r2SCAN+rVV10 run on Rb3Au3Sb2 in R-3m, #166 finished: shear modulus = 9.6 GPa, Young's modulus E = 25.3 GPa, Poisson's ratio σ = 0.31, volumetric mass density = 7.02 g/cc, hydrostatic bulk modulus = 22.0 GPa, elastic anisotropy (universal index) = 1.8
r2SCAN run on ZnF3 in Pm-3m finished: shear modulus = 40.0 GPa, Young's modulus E = 105 GPa, Poisson's ratio σ = 0.31, volumetric mass density = 3.72 g/cc, hydrostatic bulk modulus = 93.9 GPa, elastic anisotropy (universal index) = 2.8